r²SCAN gives genthelvite (Be3Zn4Si3O12S) (at T = 600 K) a median mean free path (MFP) of heat-conducting phonons of 110 nm, a median vg of heat-carrying phonons of 3.5 km/s and a median lifetime of the phonons responsible for heat conduction of 22 ps.

r²SCAN+rVV10 predicts that orthorhombic TaBa3As3O (Pnma, No. 62) (at T = 600 K) has a median mean free path (MFP) of heat-conducting phonons of 11 nm, a median vg of heat-carrying phonons of 1.7 km/s and a median lifetime of the phonons responsible for heat conduction of 5.9 ps.